an adlayer of CH3CH(CH2)CH3 on Al-terminated D023-ZrAl3(110), 1.47 nm² cell; rev-vdW-DF2 (remark: not checked against measurements); ΔE_f per adsorbate at 0.7 nm^-2 vs. CH4(g) and H2(g), mean 2.01 eV; ΔE_f per adsorbate at 1.4 nm^-2 vs. CH4(g) and H2(g), mean 2.01 eV; ΔE_f per adsorbate at 2.0 nm^-2 vs. CH4(g) and H2(g), mean 1.98 eV; ΔE_f per adsorbate at 2.7 nm^-2 vs. CH4(g) and H2(g), mean 1.99 eV; ΔE_f per adsorbate at 3.4 nm^-2 vs. CH4(g) and H2(g), mean 2.00 eV; ΔE_f per adsorbate at 4.1 nm^-2 vs. CH4(g) and H2(g), mean 2.01 eV